Computed values

Within HSE06, Cl_O–C_O in monoclinic ZrO2 [P21/c, No. 14] (charge 0, spin 1/2, on the O site with 4 Zr at a mean 2.21 Å and the O site with 3 Zr at a mean 2.09 Å, about C1 symmetry, nucleus: Zr with 6 O at 2.09 to 2.23 Å, 1 C at 2.27 Å and 1 Cl at 3.24 Å, 2.27 Å from the atom with the most spin) (remark: this charge is never the stable one; the isotropic part is numerically unsure by about 3 MHz; the isotropic part lacks core polarization) is found to have an isotropic ⁹¹Zr hyperfine coupling a of 7.82 MHz.

Within PBEsol on HSE06 geometries, Zr_Al–Y_Al in alpha-Al2O3 [R-3c, No. 167] (charge -1, spin 1, about C1 symmetry, nucleus: Zr with 6 O at 2.09 to 2.22 Å, part of the defect and with the most spin) (remark: hardly checked against measurements for such a metal; much of the isotropic part may be the PAW potential's error; the isotropic part is numerically unsure by about 3 MHz; the orbital term is left out, and may be large; the isotropic part lacks core polarization) is found to have an isotropic ⁹¹Zr hyperfine coupling a of 48.3 MHz.

Within HSE06, La on Hf's site next to La on Zr's site in HfZrO4 [Pc] (polar orthorhombic phase, Hf and Zr in alternate (001) planes, charge -1, spin 1/2, about C1 symmetry, nucleus: Zr with 7 O at 2.03 to 2.26 Å, 2.26 Å from the atom with the most spin) (remark: this charge is never the stable one; the defect's images may have set the spin's place; the isotropic part is numerically unsure by about 3 MHz; the isotropic part lacks core polarization) is found to have an isotropic ⁹¹Zr hyperfine coupling a of 4.36 MHz.

V_Si–V_O in tetragonal ZrSiO4 [I41/amd, No. 141] (charge -1, spin 1/2, about C1 symmetry, nucleus: Zr with 8 O at 2.00 to 2.40 Å, 2.15 Å from the atom with the most spin) was studied in HSE06 (remark: this charge is never the stable one; the isotropic part is numerically unsure by about 3 MHz; the isotropic part lacks core polarization), where its isotropic ⁹¹Zr hyperfine coupling a equals -3.33 MHz.